DFT results

HSE06+D3(BJ) gives orthorhombic V2SnWS8 [Pmm2] an average volume per atom of 17.7 A^3/atom.

r2SCAN predicts that orthorhombic Ba4BiCl5 [Immm] has a ΔEf of -2.46 eV atom⁻¹.

HISS+SOC predicts that monoclinic La3Bi6SbAs2 [C2/m] has an electronic DOS in a window of about ±0.4 eV centered on the Fermi energy of 0.500 states/eV per atom.

r2SCAN gives trigonal NaTl2GaF6 [P-3m1] a ΔEf of -2.55 eV atom⁻¹.

PBEsol predicts that orthorhombic Zr2RuSi2 [Immm] (ε_[001] = +1%, uniaxial) has a wavenumber of the lowest-lying optical phonon at the Brillouin zone centre (negative if imaginary) of 144.9 1/cm.

GFN1-xTB (tight binding) predicts that cubic WSe3 [Pm-3m] has an average volume per atom of 29.4 A^3/atom.

SevenNet-l3i5 (machine-learned potential) gives rhombohedral Pt2Cu3 [R-3m] ((0001) plane strained biaxially by +2.4%) (remark: without LO-TO splitting) a highest Γ-point phonon frequency of 251 1/cm.

r²SCAN+rVV10 gives monoclinic WF3 [C2/m] ((001) plane strained biaxially by +2.4%) a longest W bond length in the first coordination shell of 2.067 Å and a lattice strain perpendicular to the (001) planes of -1.382 %.

SevenNet-l3i5 (machine-learned potential) predicts that tetragonal Ca2VO4 [I4/mmm] has an average volume per atom of 12.5 A^3/atom.

rev-vdW-DF2 predicts that CuCd2AlS4 [I-4] (remark: doubtful: the result may have an error that comes from the set-up or the analysis) has a wavenumber of the lowest-lying optical phonon at the Brillouin zone centre (negative if imaginary) of 42.92 1/cm.

PBEsol predicts that Cu3BiSe4 [C2/m] has a ΔEf of -0.12 eV atom⁻¹.

HSE06+D3(BJ) predicts that trigonal BS [P-3m1] has a theoretical band gap Eg of 3.02 eV. Experiment gives BS (rhombohedral (r-BS), R-3m) an optical gap of 3.1 eV (powder, absorption onset at 400 nm, p-type, UV-vis absorption).

vdW-DF3-opt1 predicts that tetragonal Y3Ru2Au [P4/mmm] has a theoretical band gap Eg of 0.00 eV.

rev-vdW-DF2 predicts that cubic Zr3Sb [Pm-3m] has an electronic DOS in a window of about ±0.2 eV centered on the Fermi energy of 1.389 states/eV per atom and an average band velocity magnitude at EF of 3.194 10⁵ m/s.

TASK predicts that orthorhombic AuAlS2 [Pccm] has an effective mass of electrons of 0.37 m₀.

MACE-MPA-0 (machine-learned potential) gives cubic Sr2LaFeO6 [Fm-3m] (remark: not the ground state) a G_VRH of 38.63 GPa, an E_Hill of 104.0 GPa, a C11 of 199.8 GPa, a C12 of 69.52 GPa, a C44 of 26.83 GPa and a ν (Hill average) of 0.346.